Calculations on CuGaAl (P4/nmm) with LDA yield a calculated band gap of 0.00 eV.
With PET-OMAD-S (machine-learned potential), we obtain for Pb at the Ba position (PbBa) in rhombohedral barium cyanamide (site fraction 1/12) a substitutional energy of 3.74 eV.
With r2SCAN, we obtain for a (010) slab of monoclinic MoZr3C2N2 (Cm) (8.0 Å thick) an E_surf of 2.74 J m⁻².
Calculations on Ni substituting for Zn in ZnTe (F-43m) (1 in 27) with DSH (remark: doubtful) yield a calculated largest Eg near the Fermi energy of 2.343 eV and a calculated gap between the highest occupied and lowest unoccupied levels of 2.343 eV. Measurements on undoped ZnTe (cubic, F-43m) find a band gap of 2.26 eV (300 K).
Calculations on a neutral Rh vacancy in CaRh2O6 (P-31m) (27-atom cell) with HSE06 yield a density of states N(E) averaged over approximately EF ± 0.4 eV of 0.019 states/eV per atom, a total spin magnetic moment of the cell of 15 Bohr magnetons and a largest local magnetic moment (spin contribution) of 1.195 Bohr magnetons.
With HSE06, we obtain for the (100) surface of SrRh2Zn2 (I4/mmm) (10.6 Å film) (remark: doubtful: it includes the strain energy of another functional's geometry) an E_surf of 1.14 J m⁻².
With HSE06, we obtain for the (100) surface of HgZnTe2 (Pna21) (3.8 Å film) a CBM depth below vacuum of 3.49 eV.
With r2SCAN, we obtain for Hf at the Sc position (HfSc) (site 2 of 3) in monoclinic Sc5Si6 (P2/m) (site fraction 1/20) a density of states N(E) averaged over approximately EF ± 0.4 eV of 0.404 states/eV per atom.
With r2SCAN+D3(BJ), we obtain for a two-dimensional crystal of monoclinic BiInS (C2/m) (3-layer-thick film) a hole effective mass (harmonic mean over directions) of 0.187 m₀.
Calculations on orthorhombic TiHf3C4 (Pmmm) with optB88-vdW yield a density of states N(E) averaged over approximately EF ± 0.4 eV of 0.146 states/eV per atom.
Calculations on a neutral As vacancy (site 3 of 4) in Ga4Al3P3As4 (R3m) (42-atom cell, from the pure elements) with PET-OMat-S (machine-learned potential) yield a formation energy of 3.40 eV.
Calculations on Mg at the Sc position (MgSc) in orthorhombic ScNaP2S6 (Fdd2) (site fraction 1/4) with MACE-MPA-0 (machine-learned potential) yield a substitutional energy of 2.21 eV.